Computed values

1. the reaction Ru(PhEt)(chd)* → Ru(chd)* + PhEt* on Ru(10-15) precovered with 5.9 CO per nm², 1.69 nm² cell, PhEt: ethylbenzene, chd: 1,3-cyclohexadiene: rev-vdW-DF2 (remark: this method missed its lab check on clean surfaces' barriers) energy of the transition state relative to the gas-phase reactant -4.46 eV
2. dissociation of adsorbed N2H4 into adsorbed NH2NH and H on F-precovered Mo(321) (10.8 F atoms per nm²), surface cell area 1.11 nm²: RPBE//rev-vdW-DF2 (remark: any barrier to entering the layer is left out) energy of the transition state relative to the gas-phase reactant 0.61 eV
3. the reaction Rh(cod)(Cp)* → Rh(cyclo[CCHCHCHCH])(cod)* + H* on Rh(211) precovered with 7.3 CO per nm², 1.78 nm² cell, cod: 1,5-cyclooctadiene: RPBE//rev-vdW-DF2 energy of the transition state relative to the gas-phase reactant 3.91 eV, energy of the transition state less that on the clean surface, both relative to the gas 3.25 eV
4. dissociation of adsorbed IrCl3 into adsorbed IrCl2 and Cl on Si-precovered Ir(111) (7.8 Si atoms per nm²), surface cell area 1.03 nm²: RPBE//rev-vdW-DF2 (remark: the surface itself rearranges) energy of the transition state relative to the gas-phase reactant -3.78 eV